{"formula": "O interstitial near the SiO2/4H-SiC(11-20) interface", "case": "z = 0.6 Å into a-SiO2 (z = 0 at interface 1), nearest bonded atoms 2 Si at q = +2 and 2 Si at q = -2", "xc": "DFT-HSE06", "remark": "one site in one model; a metastable level; the defect moves or rebonds away from this site; this method missed its lab check", "fixed-geometry +2 → +1 level above the valence-band edge of 4H-SiC [eV]": 2.13, "E(q = +1, geometry of q = +2) − E(q = +1, relaxed geometry) [eV]": 0.91, "fixed-geometry +1 → +2 level above the valence-band edge of 4H-SiC [eV]": 0.28, "E(q = +2, geometry of q = +1) − E(q = +2, relaxed geometry) [eV]": 0.95, "mass-weighted structural difference between the equilibrium geometries in charge states +2 and +1 [amu^½ Å]": 1.4}